DFT results

RPBE run on Co diffusion along the (11-22)[1-100] symmetric tilt grain boundary in hcp Ru (remark: the same calculation in r2SCAN missed its lab check) finished: Em of the Co–vacancy complex on Ru sites, ∥ [1-100] = 1.82 eV, Em of the Co–vacancy complex on Ru sites, ∥ [11-2-3] = 1.19 eV, Em of the Co interstitial/interstitialcy along [1-100] = 2.62 eV, Em of the Co interstitial/interstitialcy along [11-2-3] = 2.35 eV
RPBE run on interfacial diffusion of Co at the Ru(0001)/TiN(111) coincidence interface with Ti-terminated TiN, 16:13 heterointerface supercell, azimuthal angle 13.9°, misfit strain of 0.3% and 0.3% accommodated in TiN (remark: the same calculation in r2SCAN missed its lab check; an idealized interface) finished: Em of the Co–vacancy complex on Ru sites, ∥ [2-1-10] = 2.26 eV, Em of the Co–vacancy complex on Ru sites, ∥ [01-10] = 2.26 eV, Em of the Co interstitial/interstitialcy along [2-1-10] = 1.88 eV, Em of the Co interstitial/interstitialcy along [01-10] = 1.88 eV